Simulation summary

formula & case & theory & remark & segregation energy at the most stable site, relative to the most stable site in bulk Cu (negative = bound) [eV] \\
\hline
H at the Σ5 (210)[001] symmetric tilt grain boundary in fcc Cu & 1.17 solute atoms per nm² & RPBE & the same calculation in r2SCAN missed its lab check & -0.21 \\